{"compound": "LiSr2NS", "space_group": "P4/mmm", "method": "rMGGAC", "median photon energy of the optical transitions [eV]": 5.816}
{"compound": "K2TiTeO6", "space_group": "Fm-3m", "method": "mBJ", "median photon energy of the optical transitions [eV]": 6.934}
{"compound": "CaBiO2I", "space_group": "I4mm", "system": "keeping the PbBiO2I lattice", "method": "rMGGAC", "median photon energy of the optical transitions [eV]": 7.026}
{"compound": "CsInF2Cl2", "space_group": "P4/mmm", "method": "mBJ", "median photon energy of the optical transitions [eV]": 13.23}